r2SCAN on r2SCAN+rVV10 geometries gives a surface Ga atom (bonded to H and 3 O; 1.9 Å below the adsorbate-free surface's top heavy atom) beside reacted SiH(NMe2)3 (split into C6H18N3Si (on O and Zn) and H (on Ga)) on bare a-InGaZnO4 (coverage 0.86 per nm²) (remark: one small patch, and a learned potential made the glass; other products may be lower) a Bader charge of Ga (ground state) of 1.59 e and a Bader charge of Ga (with the core hole, counting its charge) of 1.97 e. scalar-relativistic ωB97M-V predicts that an isolated pair of neutral Si and Hf atoms (lowest electronic state found, relative to the separate atoms) (remark: not checked against measurements) has an interaction energy (0.25 Å apart) of 9481.7 eV, an interaction energy (0.3 Å apart) of 6006.8 eV, an interaction energy (0.35 Å apart) of 4005.3 eV, an interaction energy (0.4 Å apart) of 2783.6 eV, an interaction energy (0.45 Å apart) of 1985.9 eV and an interaction energy (0.5 Å apart) of 1436.3 eV. PBEsol predicts that anatase TiO2 with 2 La for Ti and 2 Cl for O in 8 formula units (lowest arrangement found, stress-free, space group P-1, the ideal anatase cell's axes a ≤ b, single domain at 0 K and fixed strain) (remark: the same calculation in r2SCAN+rVV10 missed its lab check; the anatase cell is probably only metastable; the anatase cell is partly reconstructed) has a permittivity between fields of ±1 MV/cm (along a) of 21.5, a polarization induced by 1 MV/cm (along a) of 1.82 μC/cm² and an energy density stored at 1 MV/cm (along a) of 0.90 J/cm³. harmonic transition-state theory on r2SCAN+rVV10//rev-vdW-DF2 predicts that the reaction CH2OH* → HCHO* + H* on Si-terminated TaSi2(10-12) (remark: the same calculation in rev-vdW-DF2 missed its lab check on barriers) has a log10 of the forward rate constant in s⁻¹ (200 °C) of 5.3, a log10 of the forward rate constant in s⁻¹ (300 °C) of 6.6 and a log10 of the forward rate constant in s⁻¹ (400 °C) of 7.5. r2SCAN+rVV10 predicts that ZrCl4 adsorbed on fluorinated anatase TiO2(101), with 5.2 terminal F and 5.2 bridging F per nm² (coverage 0.86 per nm², intact) has a shortest bond from adsorbate Zr to surface F of 2.41 Å and a largest change in Zr-Cl bond length on adsorption of 0.028 Å. PBEsol (partly with r2SCAN force constants) + T-matrix and Boltzmann transport gives Ge on Al's site in alpha-Al2O3 (R-3c) (charge +1, no free-carrier scattering, averaged over directions) (remark: the same calculation in r2SCAN missed its lab check on dopants that give free carriers; the defect's scattering is probably a little low) a threshold defect concentration (lowering the lattice thermal conductivity at 300 K by 10%) of 7.2e+19 cm⁻³. DD-PBE0 on HSE06 geometries predicts that the Ti(Si) defect in diamond cubic Si (No. 227) (charge -1, spin 1/2, about D2d symmetry, nucleus: Ti with 4 Si at 2.50 Å, part of the defect and with the most spin) (remark: transition-metal guests' couplings missed their lab check; sensitive to the k-mesh; the orbital term is left out, and may be large) has an axial ⁴⁷Ti hyperfine coupling b (A∥ = a + 2b) of 7.47 MHz. rev-vdW-DF2 predicts that the decomposition of surface-bound CH2C(CH)C(CH2)O to surface-bound CH2C(C)C(CH2)O and hydrogen adatom on Ru(10-11) (remark: this method missed its lab check) has an activation barrier from the adsorbed reactant of 0.52 eV. r2SCAN+rVV10 gives a free-standing (211) film of 5 cation layers cut from antipolar orthorhombic (Pbca) HfO2 (indexed on a 10.0 × 5.2 × 5.0 Å cell, at -3% biaxial strain, bare) (remark: not checked against measurements) an effective coordination number in cation layer 1 (counted from the surface, mean of both faces) of 5.8, an effective coordination number in cation layer 2 (counted from the surface, mean of both faces) of 6.8 and an effective coordination number in cation layer 3 (counted from the surface, mean of both faces) of 6.8. transition-state theory on r2SCAN+rVV10 predicts that H2 adsorbed on methylated amorphous SiO2 model of SiOCH (2.8 × 10¹⁴ Si-CH3/cm², 1.4 × 10¹⁴ OH/cm²) following chemisorption by O-H* + MoF6 → O-MoF5* + HF (1.45 nm² cell, gas at 10 Pa) (remark: not checked against measurements; one patch of a glass that a learned potential made; the slab may have a lower form) has a log10 of the equilibrium fractional coverage by the intact molecule, ignoring reactions (250 °C) of -7.2. ωB97M-V//ωB97X-D3(BJ) gives the gas-phase DEA reaction WO2H + e⁻ → WO2 + H⁻ (remark: not checked against measurements; spin-contaminated) a thermochemical threshold energy at 0 K of 2.56 eV. rev-vdW-DF2//r2SCAN+rVV10 gives the reaction N-H* + Hf(NMe2)4 → N-Hf(NMe2)3* + HNMe2 (Hf(NMe2)4 = tetrakis(dimethylamido)hafnium) at a full inhibitor layer of methanesulfonic acid (bound by MeSO3H + NH2* → CH3SO3* + NH3; 3.4 per nm²) on non-crystalline Si3N4 with 4.3 surface NH2 and 4.3 surface NH per square nanometer (1.16 nm² cell) (remark: not checked against measurements; its edge-sharing tetrahedra may be unusually reactive; one patch of a glass that a learned potential made; the slab has a lower form) a transition-state energy (relative to the separated reactants) of 1.71 eV, an activation barrier (from the adsorbed state) of 2.40 eV, a shift of the transition-state energy by the inhibitor (inhibited less uninhibited surface, each at its best site) of 2.34 eV, a reaction energy (from the separated reactants to the adsorbed products) of 1.72 eV and a reaction energy (from the separated reactants to the separated products) of 0.17 eV. r2SCAN+rVV10 gives the fcc Rh(111) / one sheet of h-BN / fcc Rh(111) junction (listed from the bottom up, matched at 13:16:13 surface cells, strained by up to 1.8%, each crystal's close-packed rows turned from the last one's by 14° then 14°, the two leads aligned, taking the sheet's zigzag rows) (remark: an idealized interface; a layer is distorted or partly rebuilt) an interlayer spacing (between the lower Rh and the h-BN) of 2.68 Å, a shortest Rh-B distance (between the lower Rh and the h-BN) of 2.37 Å and a shortest Rh-N distance (between the lower Rh and the h-BN) of 2.15 Å. rev-vdW-DF2 gives the dissociation of adsorbed RuCl(CO) into adsorbed RuCl and adsorbed CO on the Ru/Si-terminated (110) surface of CsCl-type RuSi (remark: this method puts whole depositions too far uphill) a reaction energy (each species adsorbed separately) of 0.25 eV. r2SCAN+rVV10 gives monoclinic (P21/c) Hf0.5Zr0.5O2 with Er on 6.25% of the cation sites and compensating vacancies on 1.56% of the O sites (clamped to the polar phase's (111) plane at 0% biaxial strain, in its own lowest orientation, one quasi-random Hf15Zr15Er2O63 cell) (remark: the monoclinic phase is strongly distorted) a density of 7.905 g/cm³ and an effective polar phonon frequency of 274 cm-1. RPBE predicts that B at the Σ5 symmetric tilt grain boundary on the (210) plane with [001] tilt axis in fcc Cu (one solute atom per 0.86 nm²) (remark: only its sign in r2SCAN was checked against measurements) has a Rice-Wang change in the work of separation per solute atom (negative if embrittling) (solute at its most stable site on either fracture surface) of 0.53 eV.